## Ni₂Si [Pnma, orthorhombic], one B atom captured by the Ni monovacancy, energetically most favorable Ni site, B adjacent to 8 Ni, one Si atom leaving its site to form the antisite Si_Ni
r2SCAN meta-GGA results
remark: not checked against measurements; includes the vacancy's move to another kind of site
interstitial B–vacancy binding energy without zero-point correction (positive = attractive): 0.74 eV
interstitial B–vacancy binding energy including zero-point energy (positive = attractive): 0.78 eV

## Co(CO)₄* → Co(CO)₃* + CO* on N(CH₃)₂-precovered (2.6 nm⁻²) Co/Si-terminated CoSi(100), supercell area of 1.17 nm²
harmonic transition-state theory on r2SCAN+rVV10//rev-vdW-DF2 results
remark: the same calculation in rev-vdW-DF2 missed its lab check on clean surfaces' barriers; the energy of spin polarization is rev-vdW-DF2's; an adsorbed state may be short-lived; it may split as it lands; the barrier may be too high, as the path starts above the reactants' lowest state; the saddle is mainly another motion than the bond's breaking; the slab's lower magnetic state isn't used; may be too fast, as any rise to the separated fragments isn't counted
log10(kf/s⁻¹) at 200 °C: 8.3
log10(kf/s⁻¹) at 300 °C: 9.0
log10(kf/s⁻¹) at 400 °C: 9.5

## GaN, Ag substitutional on Ga, charge 0, spin 1, about Cs symmetry, nucleus: Ga with 4 N at 1.92 to 1.95 Å, 3.85 Å from the atom with the most spin, mean of 2 alike
HSE06 hybrid DFT results
nuclear quadrupole coupling constant (NQCC) of gallium-69: -8.22 MHz
η: 0.38
atomic spin population (Voronoi partitioning): 0.004 electrons
site-projected net spin of s character (PAW sphere): -0.001 electrons
integrated d spin density inside the atomic PAW sphere: 0.005 electrons

## Be-doped Cu Σ5 (310)[001] symmetric tilt grain boundary (fcc), A = 0.81 nm² per solute
r2SCAN meta-GGA results
remark: only its sign was checked against measurements
Rice-Wang change in cleavage work per impurity atom (negative when embrittling), impurity left in place on cleavage: 0.49 eV
change in ideal work of separation per area, solute remaining where cleavage leaves it: 0.10 J/m²

## rutile (TiO₂), Os substitutional on Ti, charge +1, spin 3/2, about D2h symmetry, nucleus: Ti with 6 O at 1.91 to 2.01 Å, 3.6 Å from the atom with the most spin, mean of 4 alike
HSE06 hybrid DFT results
remark: hardly checked against measurements for such a metal
isotropic part of the ⁴⁷Ti hyperfine tensor: -0.28 MHz
dipolar hyperfine constant T for ⁴⁷Ti (A∥ = a_iso + 2T): -0.18 MHz

## As monovacancy near the interface of Al₂O₃-capped, In-terminated InAs(001), 8.2 Å into the InAs from interface 2, the lower cation-terminated (001) face of InAs against Al2O3, at a site bonded to 4 In
HSE06 hybrid DFT results
remark: one site in one model; one charge is only metastable; this method missed its lab check
E(+3/+2) − EV, with EV of InAs: 0.29 eV
Ec − E(+3/+2), InAs: -0.04 eV
thermodynamic transition level ε(+3/+2) relative to the valence band maximum of amorphous Al₂O₃: 2.08 eV
trap depth below the conduction band of amorphous Al₂O₃, +3/+2 transition: 3.35 eV
E(+3/+1) − EV, with EV of InAs: -0.01 eV
Ec − E(+3/+1), InAs: 0.25 eV

## α-quartz SiO2 [P3221], C on Si's site next to Zr on Si's site, charge -1, spin 1/2, about C1 symmetry, nucleus: O with 2 Si at 1.60 Å, 2.72 Å from the atom with the most spin
HSE06 hybrid DFT results
remark: a lower, rearranged state exists
PAW-sphere p spin population of the atom: 0.008 electrons

## C₂H₅ adsorbed on Ru(0001) precovered with 1.9 chd per nm², 1.59 nm² cell, chd: 1,3-cyclohexadiene
rev-vdW-DF2 results
remark: this method missed its lab check on clean surfaces; the clean surface's cell may differ in width
change in adsorption energy relative to the clean surface (positive = weaker binding): 0.19 eV

## Sn substituting for Cu at the coincidence interface of Al-terminated θ-CuAl₂(001) with two sheets of graphene, 1 solute atom/1.08 nm², supercell matching 3:20 surface cells, rotation θ = 15°, ε(graphene) = 3.5%, -0.4%
r2SCAN+rVV10 results
remark: the same calculation in r2SCAN missed its lab check; an idealized interface, with no sites tried inside the graphene
solute-induced change in the work of separation per solute atom in the Rice-Wang model, solute on the CuAl₂ side after fracture (negative = embrittling): -0.34 eV
solute effect on work of separation, ΔW_sep per unit area, solute on the CuAl₂ cleavage surface: -0.05 J/m²

## Ir(CH₂CHCH₂)(CO)₃* dissociation to Ir(CO)₃* + CH₂CHCH₂* on CH₂CHCH₂-precovered Ir(111) (3.1 CH₂CHCH₂ nm⁻²), supercell area of 1.61 nm²
r2SCAN+rVV10//rev-vdW-DF2 results
remark: the same calculation in rev-vdW-DF2 missed its lab check on clean surfaces' barriers; a bond is so stretched that an adsorbate may be little more than its pieces; a ligand is bound by another atom than usual; the barrier may be far too high, as the path may not begin at the reactant's lowest pose
forward activation barrier from the adsorbed reactant: 0.86 eV

## amorphous oxide with a metal composition of In:Ga:Zn = 2:3:1, O atom (bonded to 3 Ga; 2.98 Å from the defect) at an O vacancy (charge 0; the missing O was bonded to 1 In and 2 Ga; nearest metals Ga at 1.7 Å, Ga at 1.8 Å, In at 2.6 Å, In at 3.2 Å and Zn at 3.5 Å)
r2SCAN meta-GGA results
remark: not checked against measurements; a learned potential made the glass; with the core hole its sign may differ
O 1s BE shift (initial state only) vs. mean O BE of the defect-free film: 0.25 eV
initial-state oxygen 1s core-electron binding energy minus that of the same atom without the defect: 0.07 eV

## amorphous Al2O3 on amorphous InGaZnO4, Zn atom (bonded to 3 O at 1.92 to 2.22 Å and 1 Ga at 2.45 Å; 1.6 Å from the defect's centre; 0.7 Å into the amorphous InGaZnO4 from the interface) at an O vacancy (charge 0; 0.2 Å into the amorphous InGaZnO4 from the interface) in a stack
PBEsol ΔSCF on HSE06 geometries results
remark: atoms' shifts narrowly missed their lab check; one small model of the interface
Zn 2p BE shift (reference: mean peak position inside the amorphous InGaZnO₄, defect absent): -0.23 eV
Zn 2p initial-state shift with respect to the average binding energy in the interior of the amorphous InGaZnO₄ without the defect: 0.19 eV
final-state shift ΔEFS(Zn 2p) vs. the mean line inside a-InGaZnO₄ without the defect: -0.42 eV

## MgO, Sc substitutional on Mg next to a N substitutional on O, q = 0
r2SCAN meta-GGA results
remark: such values missed their lab check, which had only other elements; the frozen core may make Mg's shifts 10 to 20% too large
ΔEB(Mg 2p) relative to the perfect crystal (initial state, mean of 2 atoms 2.3 Å from the defect centre): -0.28 eV
ΔEB(Mg 2p) relative to the perfect crystal (initial state, mean of 2 atoms 2.4 Å from the defect centre): -0.28 eV
initial-state Mg 2p core-level binding energy shift relative to the pristine crystal for an atom 3.1 Å from the defect center: -0.36 eV

## the Mo vacancy on Si-terminated C11b MoSi2(101), ideal cut, lowest-energy termination
r2SCAN meta-GGA results
remark: this method missed its lab check on pure metals' adatoms; its lowest form is Si vacancy plus Si on Mo's site; a lower path may exist; may depend on the cell's size; may not be converged with the cell's size; uses lower magnetic states in which it wasn't relaxed; this ideal face wouldn't be stable in equilibrium
Em∥, migration barrier in the [010] direction: 2.65 eV
E_f + Em, diffusion ∥ [010], stoichiometric, 300 °C: 3.20 eV
ΔE_mig (∥ [010], relative to lowest metastable state on path): 2.52 eV
energy of the saddle point for diffusion in the [010] direction with respect to the unreconstructed defect: 2.20 eV
diffusion barrier Em perpendicular to [010]: 4.01 eV
Ea of diffusion ⊥ [010], formation energy included, stoichiometric crystal at 300 °C: 4.57 eV

## GB diffusion of S in the Σ5 (310)[001] symmetric tilt GB of fcc Rh
DFT (PBEsol) results
remark: the same calculation in r2SCAN missed its lab check
Q along [001] (formation + migration): 1.43 eV
Q along [13̄0] (formation + migration): 1.43 eV
change in diffusion activation energy from bulk to boundary (direction of lowest activation energy): -1.07 eV
activation energy in the easiest direction minus the bulk value, plus the segregation energy: -2.98 eV

## Ga vacancy near the interface of SiO₂ on polar Al₀.₂₅Ga₀.₇₅N, 5.8 Å into the Al0.25Ga0.75N from interface 1, the metal face, (0001), of Al0.25Ga0.75N against SiO2, at a site bonded to 4 N, Fermi level at the VBM of Al0.25Ga0.75N, against α-Ga
HSE06 hybrid DFT results
remark: one site in one model; not converged with the cell's size; an unsure charge correction; a hybrid's energy for a metal is a doubtful reference; not checked against measurements
defect formation energy E_f for q = -2: 11.22 eV
defect formation energy E_f for q = -3: 13.50 eV